Calculated properties

We ran PBEsol on tetragonal barium manganese molybdenum oxide (Ba2MnMoO6) (P4/mmm, No. 123) and found that its formation energy per atom is -2.45 eV per atom.
When Cu5MnO4 (Aea2) is calculated with PBE+U, the unit cell dimension a is 4.745 Å, the b is 10.59 Å and the length of lattice vector c is 10.30 Å.
We ran PBEsol on trigonal cadmium mercury telluride (Cd2HgTe3) (P3m1, No. 156) and found that its unit cell dimension a is 4.600 Å, its length of lattice vector c is 11.25 Å, its mass per unit volume is 6.509 g/cm^3 and its average distance from each atom to its closest neighbor is 2.814 Å.
We ran optB88-vdW on rhombohedral lithium tantalum niobium oxide (Li2TaNbO6) (R3, No. 146) (uniaxial ε_[0001] = -3%, ε⊥ = 0) (remark: doubtful) and found that its electron band mass is 1.57 m_e.
We ran PBEsol on CuAu-type In0.5Ga0.5As and found that its average volume per atom is 25.8 Å³ per atom.
When ZrNb5CN5 (P4mm) is calculated with MACE-MPA-0 (machine-learned potential), the bulk modulus B is 292 GPa.
When monoclinic InLiBr2I2 (P2/m, No. 10) (+1% isotropic strain within the (100) plane) is calculated with LDA, the theoretical lowest direct band-gap energy E_dir is 1.544 eV.
When ZrSi2O6 (C2) (+2% uniaxial strain along [100]) is calculated with RPBE, the directionally averaged hole effective mass (harmonic mean) is 3.106 m_e, the E_strain is 1.381 meV atom⁻¹ and the uniaxial stress (tension positive) is 1.390 GPa.